Calculated properties

Formula & Symmetry & Case & Method & Remark & Result \\
\hline
tetragonal Fe4Co7Pt3 & P4mm & Ag substitutional on Fe (site 1 of 4), Ag doping level: 25% & r2SCAN meta-GGA & doubtful & length of lattice vector a 2.767 Å; unit-cell parameter c 23.16 Å; relative change in mean atomic volume 3.736 % \\
Ag7In6 & R-3m & neutral In vacancy (8-fold site), 26-atom cell & BEEF-vdW & - & electronic DOS in a window of about ±0.4 eV centered on the Fermi energy 0.358 states/eV per atom \\